Computed values

Ga2InN3 (P3m1, No. 156), (0001) in-plane biaxial strain of +1% | DFT-PBEsol | energy relative to the unstrained structure: 2.187 meV per atom | average of the two in-plane principal stresses (tension taken as positive): 3.241 GPa
ordered CdS0.5Se0.5 (P3m1, No. 156), uniaxial strain ε = -1.5% along [0001] | Stillinger-Weber (force field) | energy relative to the unstrained structure: 1.846 meV per atom | tension-positive uniaxial stress: -1.496 GPa
rutile titanium dioxide, (001) in-plane biaxial strain of +0.75% | DFT-PBE | energy relative to the unstrained structure: 0.970 meV per atom | average of the two in-plane principal stresses (tension taken as positive): 2.445 GPa
BaSrTi2O6 (P4mm), +1.2% uniaxial strain along [100] | PET-OMAD-S (machine-learned potential) | energy relative to the unstrained structure: 1.215 meV per atom | tension-positive uniaxial stress: 2.689 GPa